DFT results

1. dissociative ionization of gas-phase VO2Cl by electron impact to give VO2⁺ + Cl + 2e⁻: r²SCAN-D4//ωB97X-D3(BJ) (remark: not checked against measurements) thermodynamic threshold energy at 0 K 13.03 eV
2. β-Si3N4(0001) with NH2 and NH coverages of 6.0 and 6.0 nm⁻², band of the symmetric N-H stretch of weakly hydrogen-bonded NH2 bonded to Si (one mode per cell) at the reacting site after the step N-H* + SiMe2(NMe2)2 → N-SiMe2(NMe2)* + HNMe2, 1.5 nm² surface cell: rev-vdW-DF2 (remark: such values missed their lab check in r2SCAN+rVV10; the product may have lower forms) harmonic wavenumber 3353 1/cm